Calculated properties

Q: What does r2SCAN+rVV10 on rescaled rev-vdW-DF2 geometries give for nickel replacing one titanium atom 4.6 Å below the C54 TiSi₂(131) surface terminated by silicon and titanium (a < b < c setting) (remark: the same calculation in rev-vdW-DF2 missed its lab check on pure metals)?
A: The energy of substituting an atom from ferromagnetic solid nickel for titanium, with the removed atom going to solid titanium is 1.95 eV.

Q: What does transition-state theory with Eckart tunneling on PW6B95-D3(BJ)//ωB97X-D3(BJ) give for the gas-phase abstraction Pt(CH3)2(cod) + Br → Pt(cyclo[CH2CH2CHCHCH2CHCHCH])(CH3)2 + HBr (cod: 1,5-cyclooctadiene) (remark: not checked against measurements)?
A: The log10 of the high-pressure-limit rate constant (cm³ molecule⁻¹ s⁻¹) at 100 °C is -10.4, the log10 of the high-pressure-limit rate constant (cm³ molecule⁻¹ s⁻¹) at 200 °C is -10.7, the log10 of the high-pressure-limit rate constant (cm³ molecule⁻¹ s⁻¹) at 300 °C is -10.8 and the log10 of the high-pressure-limit rate constant (cm³ molecule⁻¹ s⁻¹) at 400 °C is -10.9.

Task: estimate the RPBE//rev-vdW-DF2 result for HCOOH* → COOH* + H* on Ru(101̄5) precovered with 1.2 dmbd nm⁻² (1.69 nm² cell, dmbd: 2,3-dimethylbutadiene) (remark: the clean surface was searched harder than the layer; the clean surface's cell may differ in width; the clean surface's value is doubtful).
Answer: ΔE_a,app (covered − clean), with gas-phase reference states 0.27 eV

Task: estimate the PBEsol result for Ru migration by the interstitial mechanism in zinc-blende GaP (F-43m) (path: the lowest for long-range travel, charge 0) (remark: not checked against measurements).
Answer: migration energy barrier 0.80 eV, ΔV_m (> 0 if the migration barrier rises under compression) 8.8 Å3, dE_m/dε for in-plane biaxial strain, (001) plane (ε > 0 in tension, min. over orientations) -56 meV/%, strain derivative of the migration barrier for biaxial strain in the (001) plane (tensile positive), maximum over orientations -50 meV/%, lowest (signed) strain coefficient of the migration energy among orientations, under uniaxial tension along [110] -36 meV/% and (∂E_m/∂ε)_max over orientations, uniaxial stress along [110], tension positive -13 meV/%

Q: What does LAK on r2SCAN geometries give for an O atom (bonded to 2 In and 2 Zn at 1.96 to 2.22 Å) in non-crystalline In-Zn oxide of metal composition In:Zn = 1:1 (melt-quench model no. 6, without defects) (remark: such values missed their lab check; a learned potential made the glass; the sign means little, as η is near 1)?
A: The NQCC C_Q for ¹⁷O is 1.88 MHz.

Task: estimate the HSE06-D3(BJ)//r2SCAN+rVV10 result for the ligand transfer F* + TaCl5 → Cl* + TaFCl4, which hands Cl to a top Zn atom (originally bonded to 4 F and 1 O) on fluorinated hexagonal wurtzite (P6_3mc) ZnO(101̄0) with 11.9 F/nm² (surface area of 1.34 nm² per cell) (remark: not checked against measurements; the surface is metastable, as it has a lower form).
Answer: binding energy of the reactant on the surface before reaction (negative if bound) -1.75 eV, E_rxn, isolated reactants to isolated products -0.84 eV, reaction energy from the separated reactants to the adsorbed products, before desorption -2.01 eV and energy change on desorption of the gaseous product 1.17 eV

Task: estimate the detailed balance with unit sticking on rev-vdW-DF2 result for AlCp adsorbed on Al-terminated Ni2Al3(10-11) (remark: this method missed its lab check on binding energies).
Answer: log10 of the desorption rate constant in s⁻¹ at 200 °C -1.4, log10 of the desorption rate constant in s⁻¹ at 300 °C 1.5 and log10 of the desorption rate constant in s⁻¹ at 400 °C 3.6

Task: estimate the rev-vdW-DF2 + harmonic transition-state theory result for nitrogen in-diffusion at the stepped Mo(321) surface (most weakly bound atom of a 5.4 atoms/nm² N adlayer (3 per cell), the rest remaining adsorbed, from its most stable subsurface site within 2.15 Å of the surface to its most stable site at a depth of 2.15–4.3 Å) (remark: not checked against measurements).
Answer: log₁₀ rate constant (s⁻¹) at 200 °C -4.1, log₁₀ rate constant (s⁻¹) at 300 °C -1.1 and log₁₀ rate constant (s⁻¹) at 400 °C 1.0

Task: estimate the RPBE//rev-vdW-DF2 result for the reaction Al(N(CH3)2)3* + ZrCp2Cl2* → Al(N(CH3)2)3Cl* + ZrCp2Cl* on Al-terminated D023-ZrAl3(110).
Answer: activation energy relative to the separately adsorbed reactants 1.75 eV

Q: What does HISS give for the O-site Cl dopant in amorphous InGaZnO (In/Ga/Zn = 1/4/1) (threefold O site in the pristine host, with Ga at 1.82 Å, Zn at 1.96 Å and In at 2.08 Å) (remark: a learned potential made the glass; not checked against measurements; one site in one model)?
A: The Fermi level, counted upwards from the conduction band minimum, at which the ion takes two electrons and parts into a neutral O vacancy and a distant ion (charge +1) is -0.14 eV.

Task: estimate the HSE06 result for interstitial H near the interface of ZrO2/SiO2 on Si(001) (1.4 Å into the amorphous ZrO2 from interface 3, the second interface of SiO2 with ZrO2, bonded to 1 O at charge +1, bonded to 2 Zr at charge -1) (remark: one site in one model; one charge is only metastable; the H stays a proton, with its electrons on the stack's own atoms; not converged with the cell's size; this method missed its lab check).
Answer: E_t − E_v (0/-1), Si -0.33 eV, depth of the (0/-1) transition level below the Si conduction band edge 1.45 eV, (0/-1) charge transition level above the VBM of amorphous ZrO₂ 2.95 eV, separation between the amorphous ZrO₂ conduction-band edge and the 0/-1 trap level, E_C − E_t 2.12 eV, (0/-1) charge transition level above the VBM of amorphous SiO₂ 3.52 eV and separation between the amorphous SiO₂ conduction-band edge and the 0/-1 trap level, E_C − E_t 3.95 eV

Task: estimate the PBEsol ΔSCF on r2SCAN geometries result for N incorporated on the O sublattice paired with Hf incorporated on the Y sublattice (N_O–Hf_Y) in C-type Y₂O₃ (charge 0, on the Y site with 6 O at 2.25 to 2.33 Å, atom: O with 1 Hf at 2.12 Å and 3 Y at 2.33 to 2.38 Å, 2.1 Å from the defect) (remark: such values missed their lab check).
Answer: O 1s core-level shift (CLS) referenced to the ideal bulk crystal 0.19 eV

Q: What does r2SCAN give for a Si monovacancy near the interface between Al₂O₃ and Si(001) (4.6 Å into the Si from interface 2, the lower (001) face of Si against Al2O3, at a site bonded to 4 Si) (remark: one site in one model; a nearby site is lower; a lower state of another sort isn't counted; the same calculation in HSE06 missed its lab check)?
A: The E_t − E_v (0/-1), Si is 0.56 eV.

Task: estimate the r2SCAN result for Ni diffusion along the coincidence interface of Rh(111) with Al-terminated α-Al₂O₃(0001) (periodic interface cell with 3:1 surface cells, 30° between the lattices, Al₂O₃ strain -2.2% × -2.2%) (remark: this method missed its lab check; an idealized interface; the cell's two interfaces act on each other across the thin layer).
Answer: total activation energy for diffusion along [1̄01] 2.52 eV, total activation energy for diffusion along [12̄1] 2.52 eV, minimum activation energy over directions, referenced to bulk diffusion -0.92 eV and activation energy in the easiest direction minus the bulk value, plus the segregation energy -1.17 eV

Q: What does r2SCAN+rVV10 give for an unsupported (001) nanosheet comprising 6 cationic layers of m-ZrO₂ (P21/c) ((2×1) surface supercell, unpassivated, 2 Al_Zr + 1 V_O per 54 Å², dopants in the top cation layer) (remark: not checked against measurements)?
A: The average effective coordination number of Al is 4.35, the average Al bond length is 1.837 Å, the average Bader charge of Al is 2.49 e, the Al–Al NN distance is 3.58 Å, the shortest Al–V_O distance is 2.31 Å and the average change in bond vectors far from the dopants is 0.01 Å.

Q: What does r2SCAN give for the O vacancy paired with N incorporated on the O sublattice (V_O–N_O) in monoclinic HfO₂ (#14) (at O sites with 4 Hf neighbors (average 2.20 Å) and 4 Hf neighbors (average 2.20 Å), spin moment 1 μB in the 0 charge state and 0 μB in the -1 charge state, with the 0 charge state in a metastable structure)?
A: The generalized coordinate change ΔQ, charge states 0/-1 is 2.74 amu^½ Å and the ΔR_max between charge states 0 and -1 is 0.09 Å.